{"formula": "second transition state in the aqueous cleavage of the Ti-N bond of Ti(OH)3-NHTi(OH)3 (a cluster model of the oxidised surface of a nitride of Ti) by oxalic acid", "case": "3 further explicit waters, etchant at 1 mol/L, a path on which the metal first binds the new group; at this point: Ti-O forms", "xc": "B3LYP-D4/C-PCM", "distance between the central Ti and the leaving N [Å]": 2.130, "imaginary frequency magnitude [cm-1]": 61, "forming Ti–O bond distance [Å]": 3.167, "angle of the bond being formed to the leaving-group bond [deg]": 90}